C_Ge defect with 5 Ti, 1 Ge and 3 Si neighbours in amorphous Ti0.50(Si,Ge)0.50 at its contact with the Si0.5Ge0.5 substrate (site 17, wide sample 3) | r²SCAN (VASP, relaxed, force limit: 0.01) | segregation energy E_seg from the bulk: -1.69 eV | change in electron barrier height (ΔΦ_B,n): -0.0176 eV | volume change on adding the dopant: -12.5 Å³
Sb-doped a-Ti0.50(Si,Ge)0.50/Si0.5Ge0.5 contact sample 15 (dopant on Si site 1, plane 1, coordination: 3 Ge + 1 Si) | r²SCAN | volume change on adding the dopant: 9.31 Å³ | residual energy (dopant removed): 0.00058 eV | magnitude of the residual volume change after removing the dopant: 0.031 Å³
oxygen adlayer on an Ag(111) slab strained by -4% | PET-MAD (a learned potential) | oxygen adsorption energy (θ = 1/4 ML): -1.19 eV | differential O adsorption energy from 1/4 to 1/2 ML: 0.123 eV | differential E_ad of O (θ from 1/2 to 1 ML): 1.36 eV | ν(O–surface) at 1/4 ML coverage: 413 cm⁻¹
Σ7(123) grain boundary in Cu with C at interstitial site 2 | LDA (VASP, on a learned potential's structure) | segregation energy per defect: -0.932 eV | grain boundary formation energy: 0.398 J/m2
oxygen on Sc(0001) | r²SCAN (our DFT code) | oxygen adsorption energy (θ = 1/4 ML): -6.83 eV | differential O adsorption energy from 1/4 to 1/2 ML: -6.79 eV | differential E_ad of O (θ from 1/2 to 1 ML): -6.76 eV | work function change at 1/4 ML: 0.02 eV | ν(O–surface) at 1/4 ML coverage: 271 cm⁻¹
H2(H3C)Si-OSiF3 | CCSD(T) at the basis limit | Si–O BDE: 6.160 eV | net energy change for the reaction with atomic F: -0.551 eV
Σ5(310) boundary in Mo with co-segregated P (interstitial position 1) and O (open substitutional position) | PET-MAD (a learned potential) | segregation energy per defect: -1.75 eV | grain boundary formation energy: -1.93 J/m2 | excess volume: 1.23 Å
B_Si defect coordinated to 1 Ti and 4 Si at site 2 in plane 1 of Si/a-Ti0.33Si0.67 junction sample 3 | r²SCAN | volume change on adding the dopant: -18.5 Å³ | residual energy (dopant removed): 0.0011 eV | magnitude of the residual volume change after removing the dopant: 0.078 Å³
Σ3(111) boundary in molybdenum decorated with interstitial O in void 2 and interstitial H in void 3 | PET-MAD (a learned potential) | segregation energy per defect: -1.30 eV | grain boundary formation energy: -0.615 J/m2 | excess volume: 0.504 Å
atomic oxygen on the Ag monolayer supported on Al(111) at a strain of +7.5% | PET-MAD (a learned potential) | oxygen adsorption energy (θ = 1/4 ML): -1.55 eV | differential O adsorption energy from 1/4 to 1/2 ML: -0.61 eV | differential E_ad of O (θ from 1/2 to 1 ML): 0.782 eV | ν(O–surface) at 1/4 ML coverage: 352 cm⁻¹
In-doped a-Ti0.50Si0.50/Si contact (wide sample 4, dopant on Si site 22 in the film, next to 8 Ti + 2 Si) | HSE06 + SOC | segregation energy E_seg from the bulk: -0.646 eV | change in electron barrier height (ΔΦ_B,n): -0.00902 eV
aluminum diffusion via Si⁰-Si³⁺-O in Si(110)/SiO2 interface model E (entry 2, d(Si-Si) = 2.30 Å, ∠Si-O-Si = 121°) with a net charge of +1 | PET-MAD (a learned potential) | energy of formation relative to the atom in the silicon crystal and an identically charged host: 0.683 eV | hopping barrier: 1.65 eV
S_Si at the a-Ti0.62(Si,Ge)0.38/Si0.5Ge0.5 contact (sample 1, plane 1, site 3, neighbors: 2 Ti, 1 Ge, 2 Si) | PET-MAD (a learned potential, unrelaxed) | segregation energy E_seg from the bulk: -1.65 eV
O on the Ru(0001)-supported Cu monolayer with an interlayer of Rh (slab strained by +1%) | PET-MAD (a learned potential) | oxygen adsorption energy (θ = 1/4 ML): -2.99 eV | differential O adsorption energy from 1/4 to 1/2 ML: -2.05 eV | differential E_ad of O (θ from 1/2 to 1 ML): -0.531 eV | ν(O–surface) at 1/4 ML coverage: 372 cm⁻¹
O/Y(0001) | BEEF-vdW (Quantum ESPRESSO) | oxygen adsorption energy (θ = 1/4 ML): -6.09 eV | work function change at 1/4 ML: 0.17 eV | ν(O–surface) at 1/4 ML coverage: 184 cm⁻¹
As hopping along O-Si⁴⁺-O at a Si(111)/SiO2 interface, model D (around 38: Si-O-Si 156° and 155°) | PET-MAD (a learned potential) | formation energy (reference: atom in c-Si): 4.59 eV | reaction energy of the hop: -0.174 eV
O on the Pt(111) surface under +2% strain following a 1000 L O2 exposure at 250 K | PET-MAD (a learned potential) | incremental adsorption energy per atom for the last O atoms: -0.279 eV | average adsorption energy E_ads per oxygen adatom: -1.55 eV
Se_Si at the a-Ti0.50(Si,Ge)0.50/Si0.5Ge0.5 contact (sample 21, plane 1, site 1, neighbors: 1 Ti, 3 Ge, 1 Si) | r²SCAN (VASP, relaxed) | segregation energy E_seg from the bulk: -1.91 eV | change in electron barrier height (ΔΦ_B,n): -0.296 eV | volume change on adding the dopant: 10.6 Å³
Σ13(134) Cu grain boundary with S at interstitial site 1 | PET-MAD (a learned potential) | segregation energy per defect: -0.548 eV | grain boundary formation energy: 0.643 J/m2 | excess volume: 0.683 Å
reaction between F2(H3C)Si-OCF3 and HF | OrbMol (a learned potential, on PBE0 structures) | energy barrier: 0.965 eV | reaction energy: -0.444 eV
O2 on Pb(111) with 3/4 ML O* | PET-MAD (a learned potential) | O2 dissociation barrier: 0.00 eV | O2 adsorption energy (dissociative): -5.74 eV
Σ7(123) grain boundary in Mo with C at interstitial site 1 | LDA (VASP, on a learned potential's structure) | segregation energy per defect: -1.94 eV | grain boundary formation energy: 0.377 J/m2
S-doped Mo Σ3(112) GB (substitution at the compact site) | r²SCAN (our DFT code, on a learned potential's structure) | RA product: 1.434 fΩ m²
B for Si in plane 3 (site 1, with 2 Ge and 2 Si as neighbours) at a contact of amorphous Ti0.50(Si,Ge)0.50 on Si0.5Ge0.5, sample 16 | PET-MAD (a learned potential, unrelaxed) | segregation energy E_seg from the bulk: 0.179 eV
O-covered Pt monolayer on Pt/Re(0001) | the mean of r²SCAN and BEEF-vdW | oxygen adsorption energy (θ = 1/4 ML): -0.716 eV | differential O adsorption energy from 1/4 to 1/2 ML: -0.161 eV | work function change at 1/4 ML: 0.02 eV | ν(O–surface) at 1/4 ML coverage: 472 cm⁻¹ | E(swapped) − E(unswapped) for the top two layers under oxygen: 0.00 eV/atom
Ga in a void on the film side of the a-Ti0.50(Si,Ge)0.50/Si0.5Ge0.5 interface (sample 16, site 1, coordinated by 3 Ti, 3 Ge and 2 Si) | PET-MAD (a learned potential, unrelaxed) | segregation energy E_seg from the bulk: 0.873 eV
Si hopping along Si¹⁺-Si¹⁺-O at a Si(110)/SiO2 interface, model A (entry 61: Si-Si 2.31 Å, Si-O-Si 150°) at -0.1% strain | PET-MAD (a learned potential) | formation energy (reference: atom in c-Si): 4.43 eV | reaction energy of the hop: -2.24 eV
Σ13(320) CSL boundary in Ir whose atomic site of large local volume is vacant | PET-MAD (a learned potential) | segregation energy per defect: 0.189 eV | grain boundary formation energy: 2.81 J/m2 | excess volume: 0.946 Å
second structural variant of the Σ9(114) Cu boundary | r²SCAN (CP2K, on a learned potential's structure) | RA product: 0.1055 fΩ m²
S-doped a-Ti0.50Si0.50/Si contact (wide sample 9, dopant on Si site 8 in the film, next to 5 Ti + 3 Si) | r²SCAN | volume change on adding the dopant: 8.31 Å³ | residual energy (dopant removed): 0.32 eV | magnitude of the residual volume change after removing the dopant: 4.1 Å³
a (10-13) grain boundary in Ru | r²SCAN | grain boundary formation energy: 0.793 J/m2 | excess volume: 0.124 Å | RA product: 0.3175 fΩ m²
B substituting for Si in plane 3 (site 2, 4 Si neighbors) at the a-Ni0.50Si0.50/Si interface, sample 1 | r²SCAN (VASP, relaxed, k points: 4) | segregation energy E_seg from the bulk: -0.38 eV | change in electron barrier height (ΔΦ_B,n): 0.392 eV | volume change on adding the dopant: -10.3 Å³